r2SCAN+D3(BJ) run on Bi1 La1 O4 (I41/a, tetragonal) (remark: without LO-TO splitting) finished: ω_max(Γ) = 634 cm⁻¹
SevenNet-l3i5+D3(BJ) (machine-learned potential) run on Ge1 Hg3 Se4 (C2, monoclinic) (remark: without LO-TO splitting) finished: ω_max(Γ) = 271 cm⁻¹
r2SCAN meta-GGA run on ordered Ge0.5Sn0.5S0.5Se0.5 (R-3m, rhombohedral) (remark: without LO-TO splitting) finished: ω_max(Γ) = 233 cm⁻¹
r2SCAN meta-GGA run on Cu4 Mg1 P2 (P42/mnm, tetragonal), -2.4% biaxial strain in the (001) plane, other dimensions held (remark: without LO-TO splitting) finished: ω_max(Γ) = 396 cm⁻¹
r2SCAN meta-GGA run on RbNa2CuO2 (I4/mmm), on the lattice of CsNa2CuO2 (remark: without LO-TO splitting) finished: ω_max(Γ) = 609 cm⁻¹
SevenNet-0 (machine-learned potential) run on BaRh2Mg3 (P6/mmm) (remark: doubtful: it relaxed to a cell whose proportions differ from the given one's by over 8%; without LO-TO splitting) finished: ω_max(Γ) = 321 cm⁻¹
vdW-DF2 run on Sc4AsSe3 (Cmmm) (remark: without LO-TO splitting) finished: ω_max(Γ) = 230 cm⁻¹
r2SCAN meta-GGA run on ordered Ga0.5Al0.5As0.25Sb0.75 (R3m, rhombohedral) (remark: without LO-TO splitting) finished: ω_max(Γ) = 358 cm⁻¹
DFT (PBEsol) run on In3 O6 Sc1 (R-3, rhombohedral), on the lattice of Y3ScO6 (remark: without LO-TO splitting) finished: ω_max(Γ) = 581 cm⁻¹
r2SCAN+D3(BJ) run on Zr3S3SeTe2 (P31m) (remark: without LO-TO splitting) finished: ω_max(Γ) = 300 cm⁻¹
SevenNet-l3i5 (machine-learned potential) run on L21 NbRu2Ga (remark: without LO-TO splitting) finished: ω_max(Γ) = 207 cm⁻¹
SevenNet-l3i5 (machine-learned potential) run on ordered Mg0.2Cd0.8O (I4/m, tetragonal) (remark: without LO-TO splitting) finished: ω_max(Γ) = 408 cm⁻¹